DFT results

wurtzite ZnS (P63mc), -3.6% biaxial strain in the (11-20) plane by PBE+D3 → energy relative to the unstrained cell 19.82 meV/atom, mean in-plane stress, positive in tension -4.418 GPa
InGa2As2Sb (Imm2) by PBEsol → lowest optical phonon at the zone centre (negative if imaginary) 43.41 cm⁻¹